Simulation summary

At the HSE06 ΔSCF level, an Al atom (bonded to 1 F at 1.76 Å and 4 O at 1.78 to 2.03 Å; bonded to the added F; 0.7 Å into the amorphous Al2O3 from the interface) at an O vacancy with added H and F (charge +2; 0.6 Å into the amorphous InGaZnO4 from the interface) in a stack of a-Al2O3 on a-InGaZnO4 (remark: atoms' shifts narrowly missed their lab check; one small model of the interface; includes a wider rearrangement of the stack; an unsure alignment; the frozen core made Al's shifts 12% off in test molecules) shows a XPS binding-energy shift of Al 2p from the same atom's defect-free value of 1.12 eV.
At the PBEsol ΔSCF on r2SCAN geometries level, the scandium–hydrogen complex (Sc_{Al}–H_{i}) in wurtzite AlN in No. 186 (charge -1, atom: Al with 1 H at 1.78 Å and 4 N at 1.88 to 1.96 Å, 1.8 Å from the defect) (remark: such values missed their lab check, which had only other elements) shows an EB(Al 2p) − EB(Al 2p, perfect crystal) of -0.74 eV.